Computed values

amorphous indium-zinc oxide (1:3 In:Zn), Zn atom (bonded to 4 O; 3.40 Å from the defect) at an O vacancy holding one H (charge -1; as H on metal; the missing O was bonded to 1 In and 3 Zn; nearest metals Zn at 1.5 Å, Zn at 1.9 Å, In at 2.2 Å, Zn at 2.7 Å and Zn at 2.9 Å) | HSE06 on r2SCAN geometries (remark: such values missed their lab check; a learned potential made the glass; it may ionize in a larger cell; metals trap two of the electrons, and in HSE06 such forms are almost never as stable as charge +1) | C_Q(⁶⁷Zn) -16.3 MHz
OH-terminated α-cristobalite SiO2(101) with 4.9 single Si-OH groups per nm², band of the rock of CH3 bonded to O (2 modes per cell) at the reacting site after the step O-H* + Hf(MeCp)2Me(OMe) → O-Hf(MeCp)Me(OMe)* + MeCpH, 1.6 nm² cell | PBEsol (remark: such values missed their lab check in r2SCAN+rVV10; the product may have lower forms) | intensity-weighted ⟨ν̃_harm⟩ 1144 1/cm
hydroxylated monoclinic HfO2(-111), with 2.3 terminal OH and 2.3 bridging OH per nm², reaction O-H* + O-Hf(OtBu)3* → (O)2Hf(OtBu)2* + tBuOH (later ligand exchange; following O-H* + Hf(OtBu)4 → O-Hf(OtBu)3* + tBuOH; the grafted Hf is bonded to two O of the surface), 1.31 nm² cell | RPBE//r2SCAN+rVV10 (remark: r2SCAN+rVV10 missed its lab check on barriers; a higher saddle may lie on the way; a lower path may exist; may be largely strain; other bonds change too; the saddle may be that of another motion) | overall barrier height, largest energy difference between any state and a later, higher one, counting desorption 1.21 eV
gas-phase ion-pair formation e⁻ + Hf(vinyl)4 → Hf(vinyl)3⁺ + C2H3⁻ + e⁻ | CCSD(T)//ωB97X-D3(BJ) (remark: not checked against measurements) | thermochemical reaction threshold ΔE(0 K) 8.73 eV
initially bare surface of amorphous Al2O3 with sulfur replacing 0.9 oxygen atoms per square nanometer, reaction O(surface) + 1/2 S2(g) → S(surface) + 1/2 O2(g), 1.11 nm² cell | r2SCAN+rVV10 (remark: not checked against measurements; one patch of a glass that a learned potential made) | avg. reaction energy, zero to current coverage 1.85 eV
Si(110) slab with H atoms on the remaining surface sites, band of the Si-H stretch of SiH bonded to three Si (the lower in wavenumber of 2 such; one mode per cell) at the reacting site after the step H2O(g) → OH* + H* (at two bonded surface atoms (bare Si and bare Si)), 1.3 nm² cell | rev-vdW-DF2 (remark: the product may have lower forms) | average bond length for the stretching mode 1.516 Å
CH3O(ads) on C2H5-precovered Ru(0001) with a C2H5 areal density of 5.9 × 10^14 cm⁻², 1.02 nm² cell | rev-vdW-DF2 | Bader net charge Q_ads -0.53 e | adsorption-induced work function change 0.08 eV | largest harmonic frequency of the adsorbed species 3034 1/cm
silicon carbide (SiC) (space group P63mc, hexagonal), O on C's site at the quadruple Shockley stacking fault (4,4) on (0001), 4H polytype, Zhdanov numbers counted towards the Si face, charge 0 | r2SCAN (VASP) | defect relaxation volume away from the fault, in the bulk-like region 2.8 Å³